We ran G0W0 from r2SCAN (with r2SCAN's spin-orbit coupling added) on Tl₂Se₃Cl₂ (No. 5) and found that its calculated direct bandgap E_g,dir (G0W0 with SOC) is 3.03 eV and its calculated difference between the direct and fundamental band gaps (G0W0+SOC) is 0.41 eV.
We ran G0W0 from r2SCAN (with r2SCAN's spin-orbit coupling added) on the barium gold nitride Ba₂AuN (No. 164) and found that its calculated direct bandgap E_g,dir (G0W0 with SOC) is 0.96 eV and its calculated difference between the direct and fundamental band gaps (G0W0+SOC) is 0.00 eV.
We ran G0W0 from r2SCAN (with r2SCAN's spin-orbit coupling added) on Cs₂TlSbI₆ (No. 12) and found that its calculated direct bandgap E_g,dir (G0W0 with SOC) is 1.57 eV and its calculated difference between the direct and fundamental band gaps (G0W0+SOC) is 0.00 eV.
We ran G0W0 from r2SCAN (with r2SCAN's spin-orbit coupling added) on Te₃Cl₂ (tritellurium dichloride) (No. 14) and found that its calculated direct bandgap E_g,dir (G0W0 with SOC) is 2.03 eV and its calculated difference between the direct and fundamental band gaps (G0W0+SOC) is 0.02 eV.
We ran G0W0 from r2SCAN (with r2SCAN's spin-orbit coupling added) on CsSbSe₂ (No. 14) and found that its calculated direct bandgap E_g,dir (G0W0 with SOC) is 2.40 eV and its calculated difference between the direct and fundamental band gaps (G0W0+SOC) is 0.03 eV.
When LiSbP2Se6 (P21/c) is calculated with G0W0 from r2SCAN (with r2SCAN's spin-orbit coupling added), the calculated direct bandgap E_g,dir (G0W0 with SOC) is 2.42 eV and the calculated difference between the direct and fundamental band gaps (G0W0+SOC) is 0.03 eV.
We ran G0W0 from r2SCAN (with r2SCAN's spin-orbit coupling added) on KAu(IO₃)₄ (No. 1) and found that its calculated direct bandgap E_g,dir (G0W0 with SOC) is 4.11 eV and its calculated difference between the direct and fundamental band gaps (G0W0+SOC) is 0.02 eV.
When Cs₂I₃Br (No. 12) is calculated with G0W0 from r2SCAN (with r2SCAN's spin-orbit coupling added), the calculated direct bandgap E_g,dir (G0W0 with SOC) is 3.70 eV and the calculated difference between the direct and fundamental band gaps (G0W0+SOC) is 0.22 eV.
When KLiHgS2 (P3m1) is calculated with G0W0 from r2SCAN (with r2SCAN's spin-orbit coupling added), the calculated direct bandgap E_g,dir (G0W0 with SOC) is 2.09 eV and the calculated difference between the direct and fundamental band gaps (G0W0+SOC) is 0.00 eV.
When 2H-LiNbS2 (P63/mmc) is calculated with G0W0 from r2SCAN (with r2SCAN's spin-orbit coupling added), the calculated direct bandgap E_g,dir (G0W0 with SOC) is 1.94 eV and the calculated difference between the direct and fundamental band gaps (G0W0+SOC) is 0.79 eV.
We ran G0W0 from r2SCAN (with r2SCAN's spin-orbit coupling added) on Cd₃PI₃ (No. 6) and found that its calculated direct bandgap E_g,dir (G0W0 with SOC) is 2.49 eV and its calculated difference between the direct and fundamental band gaps (G0W0+SOC) is 0.00 eV.
We ran G0W0 from r2SCAN (with r2SCAN's spin-orbit coupling added) on Ca₂Cd₂P₂Te (No. 166) and found that its calculated direct bandgap E_g,dir (G0W0 with SOC) is 1.88 eV and its calculated difference between the direct and fundamental band gaps (G0W0+SOC) is 0.05 eV.
When TlIO₃ (thallium iodate) (No. 160) is calculated with G0W0 from r2SCAN (with r2SCAN's spin-orbit coupling added), the calculated direct bandgap E_g,dir (G0W0 with SOC) is 4.15 eV and the calculated difference between the direct and fundamental band gaps (G0W0+SOC) is 0.00 eV.
We ran G0W0 from r2SCAN (with r2SCAN's spin-orbit coupling added) on YBiSb₂O₈ (No. 5) and found that its calculated direct bandgap E_g,dir (G0W0 with SOC) is 4.38 eV and its calculated difference between the direct and fundamental band gaps (G0W0+SOC) is 0.09 eV.
We ran G0W0 from r2SCAN (with r2SCAN's spin-orbit coupling added) on Ga₃Si₂HSe₃ (No. 164) and found that its calculated direct bandgap E_g,dir (G0W0 with SOC) is 2.37 eV and its calculated difference between the direct and fundamental band gaps (G0W0+SOC) is 0.00 eV.
We ran G0W0 from r2SCAN (with r2SCAN's spin-orbit coupling added) on MoTeO5 (Ima2) and found that its calculated direct bandgap E_g,dir (G0W0 with SOC) is 4.19 eV and its calculated difference between the direct and fundamental band gaps (G0W0+SOC) is 0.00 eV.